Computed values

We ran PET-MAD-S 1.6 (machine-learned potential) on Sc2ZrRu3Si3 (space group Amm2) and found that its G_Hill is 96.81 GPa, its E_Hill is 241.1 GPa, its polycrystalline Poisson's ratio ν (Hill average) is 0.245, its longitudinal sound speed in the polycrystalline material is 6.519 km/s, its transverse elastic wave velocity in the polycrystal is 3.788 km/s and its Debye temperature from elastic constants is 501.4 K.